Simulation summary

NiPd₄Pt₈Al(0001) (R-3m) / r2SCAN (remark: on (0001), next to Pd) / ΔE‡_diss(H₂O*, r²SCAN) 1.13 eV / ΔE‡_diss from H₂O(g) (r²SCAN) 0.75 eV / r2SCAN dissociative adsorption energy of H₂O (adjacent fragments) 0.23 eV / r2SCAN transition-state energy for H₂O dissociation 0.75 eV
Ta6Au5C4 (R-3m), (0001) surface / r2SCAN (remark: on (0001), next to Au) / ΔE‡_diss(H₂O*, r²SCAN) 1.60 eV / ΔE‡_diss from H₂O(g) (r²SCAN) 1.31 eV / r2SCAN dissociative adsorption energy of H₂O (adjacent fragments) 0.80 eV / r2SCAN transition-state energy for H₂O dissociation 1.31 eV
Nb₃Co₂Au₃(001) (P4/mmm) / r2SCAN (remark: on the second side of (001), next to Au) / ΔE‡_diss(H₂O*, r²SCAN) 1.51 eV / ΔE‡_diss from H₂O(g) (r²SCAN) 1.26 eV / r2SCAN dissociative adsorption energy of H₂O (adjacent fragments) 0.70 eV / r2SCAN transition-state energy for H₂O dissociation 1.26 eV
Ti₃NbN₄(100) (Pm-3m) / r2SCAN (remark: on the TiN side of (100), O next to Ti, H to N and Ti) / ΔE‡_diss(H₂O*, r²SCAN) 0.28 eV / r2SCAN transition-state energy for H₂O dissociation -0.38 eV
Ta7Nb2Au4C6 (P2/m), (001) surface / r2SCAN (remark: on (001), next to Au) / ΔE‡_diss(H₂O*, r²SCAN) 1.62 eV / ΔE‡_diss from H₂O(g) (r²SCAN) 1.37 eV / r2SCAN dissociative adsorption energy of H₂O (adjacent fragments) 0.91 eV / r2SCAN transition-state energy for H₂O dissociation 1.37 eV
Sn₉As₆OS₂(132) (Cm) / r2SCAN (remark: on the Sn5As2S2 side of (132), O next to Sn, H to O) / ΔE‡_diss(H₂O*, r²SCAN) 0.17 eV / r2SCAN transition-state energy for H₂O dissociation -0.24 eV / r2SCAN dissociative adsorption energy of H₂O (adjacent fragments) -0.50 eV
Sc6Rh8Pb3 (P-3m1), (0001) surface / r2SCAN (remark: on (0001), O next to Pb, H to Rh) / ΔE‡_diss(H₂O*, r²SCAN) 1.22 eV / ΔE‡_diss from H₂O(g) (r²SCAN) 1.03 eV / r2SCAN transition-state energy for H₂O dissociation 1.03 eV
PtCd₄(211) (Im-3m) / r2SCAN (remark: on (211), O next to Cd, H to Pt) / ΔE‡_diss(H₂O*, r²SCAN) 0.41 eV / r2SCAN transition-state energy for H₂O dissociation -0.02 eV / r2SCAN dissociative adsorption energy of H₂O (adjacent fragments) -0.76 eV
Ni₂₆Pt₅AuGe₂₉Si₂B(011) (Pm) / r2SCAN (remark: on the Ge7B side of (011), O next to B, H to Pt) / ΔE‡_diss(H₂O*, r²SCAN) 0.26 eV / r2SCAN transition-state energy for H₂O dissociation -0.3 eV
Sr4Sn2RuO10 (P21/c), (100) surface / r2SCAN (remark: on (100), O next to Sr, H to O and Sr) / ΔE‡_diss(H₂O*, r²SCAN) 0.06 eV
Hf₂TiC₂(010) (C2/m) / r2SCAN (remark: on (010), next to Hf) / ΔE‡_diss(H₂O*, r²SCAN) 0.04 eV / r2SCAN transition-state energy for H₂O dissociation -0.72 eV
Pt4Cu2ZnAl (P4/mmm), (112) surface / r2SCAN (remark: on (112), O next to Al, H to Pt) / ΔE‡_diss(H₂O*, r²SCAN) 0.42 eV / r2SCAN transition-state energy for H₂O dissociation -0.26 eV